Calculated properties

When Ca2MnO2(OH)3 in P-1, No. 2 is calculated with HSE06, the theoretical band gap is 4.3 eV. When Rb3Gd5O9 in P3m1, No. 156 is calculated with r2SCAN, the formation energy is -3.1 eV/atom. We ran r2SCAN+rVV10 on Ba6(S3)(SH)2SF6 in P1, No. 1 and found that its formation energy is -2.7 eV/atom. We ran r2SCAN on Ti2FeRu in Fm-3m, No. 225 and found that its volume is 14 Å³/atom. We ran r2SCAN on Li3N in P-3c1 and found that its density is 1.71 g/cm³ and its cohesive energy is 2.82 eV/atom. Experimentally, Li3N (P6/mmm) has a density of 1.28 g/cm³. We ran r2SCAN on Li2CrMoS4 in P2/c, No. 13 and found that its formation energy is -1.2 eV/atom. When Gd2MgMnO6 in R-3, No. 148 is calculated with r2SCAN+U, the formation energy is -3.1 eV/atom. When Zr3Pt3Sb4 in I-43d, No. 220 is calculated with HSE06, the theoretical band gap is 1.1 eV. When AgAlB4S8 in C2, No. 5 is calculated with r2SCAN, the formation energy is -0.5 eV/atom. We ran r2SCAN on zircon-type lutetium orthovanadate and found that its density is 6.29 g/cm³, its energy above competing phases is -202 meV/atom and its cohesive energy is 6.64 eV/atom. Experiment gives LuVO4 (I41/amd) a density of 6.23 g/cm³ (zircon type). When Y3Pb(111) in Pm-3m, No. 221 is calculated with r2SCAN, the work function is 3.5 eV. When EuPt4B in P6/mmm, No. 191 is calculated with PBE, the shear modulus is 54 GPa and the Young's modulus is 147 GPa. We ran r2SCAN+rVV10 on PdPtAg2 in R-3m and found that its volume is 16 Å³/atom. When KFe2S2 in I4/mmm (double counting: fixed, kelvin: 600) is calculated with PBEsol+DMFT at 600 K with a fixed double counting, the magnetic ions' share of the states at the poorer edge of the gap by DMFT, taken as 0 if there is no gap or a wide band sets it is 0.0 %. We ran r2SCAN+U on VCl2 in Fd-3m and found that its theoretical band gap is 3.2 eV. We ran r2SCAN on Li3Sr2CrN4 in C2/c, No. 15 and found that its largest atomic moment is 0.74 μB, its magnetisation is 0.00 T and its lead of parallel spins over the best other order is -2 meV per magnetic atom.